{"formula": "Ga₅AlAg₂Ca₂", "sg": "Amm2", "xc": "PBEsol", "volume [A^3/atom]": 19.8}
{"formula": "Rb₂AsOF₅", "sg": "I4mm", "xc": "r2SCAN", "volume [A^3/atom]": 17.3}
{"formula": "Ga₂SeS", "sg": "R3m", "xc": "SevenNet-l3i5+D3(BJ) (machine-learned potential)", "volume [A^3/atom]": 23.1}
{"formula": "Ag₃CuSi₂S₂Se₄", "sg": "P1", "xc": "r2SCAN", "volume [A^3/atom]": 22.3}
{"formula": "NaLiB2C2", "sg": "Pmm2", "xc": "LAK", "volume [A^3/atom]": 8.7}
{"formula": "Cu₂Ni₅Ir", "sg": "Immm", "xc": "SevenNet-l3i5 (machine-learned potential)", "volume [A^3/atom]": 11.5}
{"formula": "W₄TaTi", "sg": "Cmmm", "xc": "PET-OMAD-S (machine-learned potential)", "volume [A^3/atom]": 16.0}
{"formula": "Cd₃ZnTe₄", "sg": "P1", "xc": "PBEsol", "volume [A^3/atom]": 38.4}
{"formula": "Bi₂Sc₆SbSe₃", "sg": "C2/m", "xc": "HSE06", "volume [A^3/atom]": 23.1}
{"formula": "V5Ir4Pt", "sg": "P4/mmm", "xc": "SevenNet-l3i5 (machine-learned potential)", "volume [A^3/atom]": 14.1}
{"formula": "MoZr₅", "sg": "P4/mmm", "xc": "PBEsol", "volume [A^3/atom]": 20.9}
{"formula": "Ir₂WV", "sg": "Imma", "xc": "PET-OMat-S (machine-learned potential)", "volume [A^3/atom]": 14.6}
{"formula": "manganese aluminum", "sg": "I4₁/amd", "xc": "PET-OMat-S (machine-learned potential)", "volume [A^3/atom]": 13.5}
{"formula": "HfTiTaFe", "sg": "Fmmm", "xc": "r2SCAN", "volume [A^3/atom]": 16.6}
{"formula": "MgAs₂", "sg": "Pna2₁", "xc": "HSE06", "volume [A^3/atom]": 26.8}
{"formula": "RuThSi₃", "sg": "I4mm", "xc": "PBEsol", "volume [A^3/atom]": 17.3}
{"formula": "Nb5W4Mo", "sg": "P4/mmm", "xc": "SevenNet-0 (machine-learned potential)", "volume [A^3/atom]": 17.1}
{"formula": "Ca3Cu3Ga6Sn2Si", "sg": "C2", "xc": "r2SCAN", "volume [A^3/atom]": 19.6}
{"formula": "TiZnNa₂SSe₃", "sg": "Cm", "xc": "MACE-MPA-0+D3(BJ) (machine-learned potential)", "volume [A^3/atom]": 23.7}
{"formula": "TiZr₂HfS₆O₂", "sg": "C2", "xc": "rMS-RPBEl", "volume [A^3/atom]": 23.0}
{"formula": "Pb₄CaS₅", "sg": "Immm", "xc": "r2SCAN", "volume [A^3/atom]": 26.1}
{"formula": "Zr₅NO₂", "sg": "C2/c", "xc": "r2SCAN", "volume [A^3/atom]": 15.0}
{"formula": "Pt3Zn2", "sg": "R-3m", "xc": "PBEsol", "volume [A^3/atom]": 14.4}
{"formula": "Pt5CdSi", "sg": "P4/mmm", "xc": "PET-OMat-S (machine-learned potential)", "volume [A^3/atom]": 16.3}